DFT results

[HSE06] wurtzite AlN (space group P6_3mc, no. 186), yttrium substituting for aluminum complexed with scandium substituting for aluminum (remark: shallow levels aren't counted): highest stable charge state = 1 e, minimum stable defect charge q = -1 e
[r2SCAN with HSE06 band edges] Al4CO4 (space group Cmc2_1, no. 36), vacancy on the carbon sublattice (remark: further charges may be stable): zero-phonon line for electron capture in charge state +2 = 2.87 eV, relaxation energy E_rel (electron capture, initial charge +2) = 1.15 eV, mean phonon energy E_ph for capture of an electron by the +2 charge state = 63 meV, lower limit on the Huang–Rhys factor for electron capture by a center of charge +2 = 18.2, classical CC-diagram barrier to nonradiative electron trapping by a defect of charge +2 = 0.64 eV, PL peak position for radiative electron capture by the +2 charge state = 1.71 eV
[r2SCAN+rVV10] PdSeO3 (space group P2_1/m, no. 11): vertical distance between the top and bottom atoms of a layer = 4.00 Å, d_interlayer (bulk) = 6.07 Å, minimum interlayer atom–atom distance = 2.90 Å
[r2SCAN] W3O7(PO4) (space group P2_12_12_1, no. 19), (001) slab, top layer O, then WO, O, O and WO: vacuum work function = 6.27 eV
[r2SCAN] YNi4As2 (space group P42/mnm), (100) surface, ending in half a plane of Y over Ni: surface energy per unit area = 1.70 J/m²
[HSE06] beta-Ga2O3 (space group C2/m), F on O's site next to In on Ga's site: E_b (energy released on pairing) for (F_O–In_Ga)^{•} from F_O^{•} + In_Ga^{×} = 0.00 eV
[r2SCAN on a learned potential's paths] Sc2CuIn8 (space group P4/mmm), In migration by the interstitial mechanism, path: the easiest that leads in all three directions: 3D migration barrier = 1.39 eV
[r2SCAN with HSE06 band edges] ordered BeGe0.5Si0.5P2 (space group I-4, no. 82), antimony substituting for germanium: (1+/0) level relative to the valence band maximum = 1.51 eV, (1+/0) level's depth below the conduction band minimum = 0.07 eV
[r2SCAN] (100)-oriented Heusler YPd2Bi surface, top layer 2 Pd, then YBi and, on the other side, top layer YBi, then 2 Pd: mean E_surf = 1.04 J/m², half the trace of the mean surface stress tensor (tensile positive) = 0.6 N/m
[r2SCAN with HSE06 band edges] monoclinic HfO2 (space group P21/c), Pb on Hf's site (remark: further charges may be stable): ZPL for capture of a valence-band hole (initial charge state -2) = 2.95 eV, relaxation energy E_rel (hole capture, initial charge -2) = 0.81 eV, average phonon energy ⟨ħω⟩ for hole trapping at a defect of charge -2 = 65 meV, lower limit of the Huang-Rhys parameter for hole capture at q = -2 = 12.6, classical activation barrier to radiationless hole capture at a centre of charge -2 = 1.41 eV, peak photon energy emitted if hole capture by the -2 charge state is radiative = 2.14 eV
[HSE06] monoclinic Ga2S3, tin substituting for gallium, site 4a: 0 0.07 0: (1+/0) level relative to the valence band maximum = 1.86 eV, (1+/0) level's depth below the conduction band minimum = 1.09 eV, (0/1−) level relative to the valence band maximum = 1.95 eV, (0/1−) level's depth below the conduction band minimum = 1.00 eV
[r2SCAN with HSE06 band edges] c-BN, carbon substituting for nitrogen (remark: further charges may be stable): unpaired electron number in the q = 0 state = 1, unpaired electron number in the q = -1 state = 0.00